Ca1 Pd4 Pt2 [I4/mmm, no. 139]; r2SCAN; mean Bader charge (Ca) 1.42 e; mean Bader charge (Pd) -0.19 e; mean Bader charge (Pt) -0.33 e